r2SCAN+rVV10 predicts that P63mc BeO(10-10) on Fm-3m LiI(100) has a work of separation of 0.65 J/m², a shortest distance across of 2.05 Å and an interface dipole of -0.47 eV.
r2SCAN+rVV10 predicts that I4$_1$/amd Sn(100) covered by Pnma SrNbO$_3$(100) has a work of separation of 1.89 J/m², a shortest distance across of 2.92 Å and a contact potential of -0.70 eV.